Computed values

non-crystalline In–Ga–Zn oxide with [In]:[Ga]:[Zn] = 2:1:3, O atom (bonded to 2 In and 2 Zn at 1.96 to 2.37 Å), defect-free, melt-quenched sample 3 | r2SCAN meta-GGA (remark: such values missed their lab check; a learned potential made the glass) | oxygen-17 quadrupolar coupling C_Q 2.50 MHz | asymmetry parameter η of the electric field gradient tensor 0.40
amorphous In-Ga oxide (In:Ga = 1:1), O atom (bonded to 3 Ga at 1.86 to 1.91 Å), defect-free, quenched sample 8 | r2SCAN meta-GGA (remark: such values missed their lab check; a learned potential made the glass) | oxygen-17 quadrupolar coupling C_Q 6.48 MHz | asymmetry parameter η of the electric field gradient tensor 0.23
non-crystalline In–Ga–Zn oxide with [In]:[Ga]:[Zn] = 2:1:2, O atom (bonded to 1 In, 1 Ga and 1 Zn; 3.68 Å from the defect) at interstitial H (charge +1; as a hydroxyl; nearest metals Zn at 2.5 Å, In at 2.7 Å, Zn at 2.7 Å, In at 2.8 Å and In at 3.5 Å) | HSE06 on r²SCAN geometries (remark: such values missed their lab check; a learned potential made the glass; includes a lasting rearrangement of the glass) | oxygen-17 quadrupolar coupling C_Q 4.81 MHz
amorphous InGaZnO4 (cooled at 270 K/ps), O atom (bonded to 2 In and 2 Zn; 3.06 Å from the defect) at an O vacancy with one H 2.7 Å away (charge -1; as H on metal; the missing O was bonded to 1 In, 1 Ga and 1 Zn; the metals nearest to the vacant site are In at 1.3 Å, Ga at 1.6 Å, Zn at 2.7 Å, In at 3.1 Å and Ga at 3.4 Å) | r2SCAN meta-GGA (remark: such values missed their lab check; a learned potential made the glass; metals trap two of the electrons, and in HSE06 such forms are almost never as stable as charge +1; the sign means little, as η is near 1) | oxygen-17 quadrupolar coupling C_Q 1.96 MHz | asymmetry parameter η of the electric field gradient tensor 0.93